DFT results

the reaction MoO2Br2* → MoO2Br* + Br* on Mo(321) precovered with 5.4 Al per nm², 1.11 nm² cell by r2SCAN+rVV10//rev-vdW-DF2 (remark: the same calculation in rev-vdW-DF2 missed its lab check on clean surfaces' barriers; it may split as it lands) → activation barrier relative to the adsorbed reactant 0.46 eV